{"compound": "β-molybdenum disilicide", "space_group": "P6_222, #180", "system": "(0001) surface, 8.8 Å thick layer", "method": "LDA", "remark": "doubtful: it includes the strain energy of another functional's geometry", "surface energy [J m-2]": 2.4}
{"compound": "RuIr", "space_group": "R-3m, #166", "method": "rev-vdW-DF2", "density of states within about 0.2 eV of the Fermi energy [states/eV per atom]": 0.893, "⟨vF⟩ [10⁵ m/s]": 7.188}